First-principles data

Task: estimate the GGA-PBEsol result for Y4Se3S (Pm-3m).
Answer: mean density of states in a window of roughly ±0.4 eV centred on EF 0.485 states/eV per atom